Relaxed structures from a DFT study of Os on Ga's site in GaN (P63mc)

They can include metastable forms, forms that only their symmetry keeps from distorting, and reference structures, such as a clean host or a free molecule. Many lattices were held, and may come from another functional. Learned potentials proposed many of the starting structures, and made any amorphous part.

A supercell with the defect (77 Ga, 78 N and 1 Os atoms, charge +1), relaxed in r2SCAN:
156
Lattice="11.1438 -2.7574 5.1846 -1.592 -8.2721 10.3692 6.3679 -5.5148 -10.3692" pbc="T T T"
N 7.96 -6.438 -8.413
Ga 6.367 -7.357 -7.77
N 6.368 -7.351 -5.822
N 9.55 -7.353 -5.823
N 12.728 -7.357 -5.827
N 4.78 -4.594 -5.832
Ga 6.375 -9.19 -5.19
Ga 4.776 -6.433 -5.185
Ga 7.959 -6.432 -5.186
Ga 11.135 -6.434 -5.181
N 6.377 -9.186 -3.235
N 9.553 -9.191 -3.231
N 12.736 -9.191 -3.231
N 15.918 -9.196 -3.228
N 4.776 -6.433 -3.233
N 7.961 -6.43 -3.234
N 11.143 -6.434 -3.231
N 3.185 -3.68 -3.234
N 6.368 -3.677 -3.234
Ga 4.775 -10.081 -2.637
Ga 7.965 -10.108 -2.594
Ga 11.144 -10.109 -2.592
Ga 14.321 -10.114 -2.587
Ga 9.55 -7.352 -2.593
Ga 12.728 -7.356 -2.587
Ga 15.904 -7.361 -2.593
Ga 6.371 -7.345 -2.599
Ga 4.777 -4.595 -2.595
Ga 7.959 -4.594 -2.593
N 6.407 -12.889 -0.651
N 4.776 -10.069 -0.65
N 7.961 -10.111 -0.637
N 11.145 -10.111 -0.638
N 14.328 -10.108 -0.638
N 9.551 -7.352 -0.64
N 12.736 -7.353 -0.637
N 3.184 -7.345 -0.642
N 6.369 -7.347 -0.644
N 4.779 -4.596 -0.642
N 7.959 -4.595 -0.641
N 11.144 -4.598 -0.641
N 3.192 -1.843 -0.644
Os 4.776 -11.951 -0.105
Ga 8.008 -11.935 0.019
Ga 11.152 -11.947 0.001
Ga 14.325 -11.946 -0.007
Ga 6.404 -9.159 0.018
Ga 9.561 -9.185 0.003
Ga 12.736 -9.189 0.002
Ga 4.777 -6.429 0.002
Ga 7.964 -6.429 0
Ga 11.144 -6.435 0.001
Ga 14.328 -6.435 -0.001
Ga 3.19 -3.684 -0.001
Ga 6.369 -3.677 0
Ga 9.552 -3.683 -0.008
Ga 1.604 -0.967 0.017
N 4.775 -11.949 1.917
N 9.55 -3.686 1.95
N 9.549 -14.705 1.953
N 7.964 -11.947 1.958
N 11.143 -11.948 1.954
N 14.319 -11.942 1.95
N 3.18 -9.189 1.957
N 6.372 -9.19 1.957
N 9.551 -9.191 1.954
N 12.733 -9.19 1.954
N 1.591 -6.434 1.955
N 4.776 -6.435 1.953
N 7.959 -6.437 1.952
N 11.143 -6.434 1.954
N 3.184 -3.677 1.951
N 6.367 -3.677 1.952
Ga 6.381 -12.876 2.592
Ga 9.557 -12.87 2.598
Ga 12.731 -12.864 2.592
Ga 4.776 -10.094 2.592
Ga 7.966 -10.107 2.602
Ga 11.143 -10.109 2.594
Ga 14.324 -10.101 2.587
Ga 9.552 -7.353 2.594
Ga 12.735 -7.352 2.592
Ga 3.183 -7.346 2.597
Ga 6.368 -7.347 2.598
Ga 1.592 -4.594 2.592
Ga 4.774 -4.596 2.592
Ga 7.954 -4.601 2.588
Ga 11.143 -4.599 2.591
Ga 3.188 -1.843 2.597
Ga 6.361 -1.841 2.587
N 14.288 -15.646 4.533
N 6.366 -12.865 4.538
N 9.551 -12.868 4.548
N 12.735 -12.866 4.548
N 1.594 -10.111 4.548
N 4.777 -10.115 4.539
N 7.961 -10.11 4.55
N 11.144 -10.108 4.547
N 3.186 -7.354 4.546
N 6.367 -7.355 4.548
N 9.551 -7.353 4.547
N 12.737 -7.35 4.545
N 1.595 -4.595 4.544
N 4.775 -4.596 4.545
N 7.953 -4.6 4.543
N 11.144 -4.594 4.548
Ga 12.687 -14.691 5.204
Ga 4.777 -11.95 5.187
Ga 7.959 -11.947 5.186
Ga 11.135 -11.942 5.19
Ga 14.293 -11.916 5.203
Ga 3.185 -9.192 5.183
Ga 6.369 -9.193 5.187
Ga 9.552 -9.191 5.191
Ga 12.731 -9.184 5.187
Ga 1.597 -6.431 5.178
Ga 4.777 -6.434 5.186
Ga 7.957 -6.442 5.188
Ga 11.144 -6.443 5.187
Ga 3.185 -3.677 5.185
Ga 6.362 -3.681 5.188
Ga 9.539 -3.724 5.203
N 12.731 -14.704 7.142
N 7.959 -11.948 7.138
N 11.143 -11.947 7.141
N 3.186 -9.192 7.135
N 6.368 -9.193 7.139
N 9.552 -9.191 7.144
N 1.602 -6.43 7.134
N 4.779 -6.432 7.138
N 7.961 -6.435 7.141
N 11.143 -6.434 7.14
Ga 0.026 -7.367 7.732
Ga 9.549 -12.868 7.775
Ga 12.731 -12.865 7.785
Ga 1.599 -10.117 7.771
Ga 4.777 -10.112 7.776
Ga 7.96 -10.11 7.778
Ga 11.142 -10.109 7.78
Ga 3.193 -7.354 7.771
Ga 6.368 -7.354 7.775
Ga 9.552 -7.353 7.78
N 4.775 -10.111 9.729
N 7.961 -10.109 9.739
N 11.144 -10.11 9.74
N 3.191 -7.357 9.727
N 6.369 -7.353 9.728
N 9.553 -7.353 9.74
Ga 11.143 -11.956 10.363
Ga 3.188 -9.194 10.372
Ga 6.363 -9.188 10.362
Ga 9.552 -9.191 10.37
N 11.145 -11.959 12.319
N 6.358 -9.187 12.318
N 9.552 -9.192 12.358
Ga 7.935 -10.124 12.917
